Calculated properties

formula	space group	case	theory	remark	result	experimental value
Mn2PBr	Cm	-1% uniaxial strain along [100]	HSEsol	-	largest single-site spin moment (m_max) 4.162 Bohr magnetons	-
cubic Heusler Ni2MnGa	-	-	GGA-PBEsol	-	net magnetization 1.0 μB/atom	saturation moment per atom = 1.05 μB
monoclinic ordered Ga0.5In0.5As0.25Sb0.75	Pm, monoclinic	-3% biaxial strain in the (100) plane, other dimensions held	LDA	-	calculated VBM–CBM gap 0.0 eV	-
rhombohedral CuIn3	R-3m, rhombohedral	-	rSCAN	-	calculated VBM–CBM gap 0.0 eV	-
trigonal ordered SnS1.5Se0.5	P3m1, trigonal	-	revPBE+D3(BJ)	-	calculated minimum vertical band gap 1.128 eV	-
tetragonal ordered AlP0.4As0.4Sb0.2	I-4m2, tetragonal	-	PW91	-	electron effective mass 0.37 mₑ	-
delta-TaNi3	-	-	revTPSS	-	density of states within about 0.2 eV of the Fermi energy 0.620 states/eV per atom	-
cubic CaLaRu2O6	Fm-3m, cubic	-	GGA-PBE	-	average volume per atom 12 Å3/atom	-
monoclinic ordered MgSn0.5Ge0.5N2	Pc, monoclinic	-2% uniaxial strain along [001]	GGA-PBEsol	-	electron effective mass 0.20 mₑ	-
tetragonal Y2PtZn	P4/mmm, tetragonal	+1% biaxial strain in the (001) plane, other dimensions held	GGA-PBE	without LO-TO splitting	top zone-centre optical mode 178 cm^-1	-
orthorhombic ordered Sn0.25Ge0.5Si0.25O2	Imm2, orthorhombic	+3% biaxial strain in the (100) plane	GGA-PBEsol	-	calculated VBM–CBM gap 1.2 eV	-
hexagonal Ti3V3GeSi2	P-6, hexagonal	-	GGA-PBEsol	-	average volume per atom 14 Å3/atom	-
monoclinic ZrTa2Nb3N6	Cm, monoclinic	+1.5% uniaxial strain along [001], other dimensions held	GGA-PBEsol	-	mean NN distance 2.187 Å; d_min(Nb–first shell) 2.169 Å; longest Nb bond length in the first coordination shell 2.251 Å	-
Mg2SnPCl3	P4/mmm	-	GGA-PBE	-	ΔEf -1.0 eV atom⁻¹	-
RhPt2Ni	P3m1	-	r²SCAN	-	average volume per atom 14 Å3/atom	-
tetragonal CuMnSb	I-4m2, tetragonal	-4.5% uniaxial strain along [100]	PET-OMat-S (machine-learned potential)	-	strain energy 8.924 meV/atom; axial stress under uniaxial loading (tensile positive) -3.214 GPa	-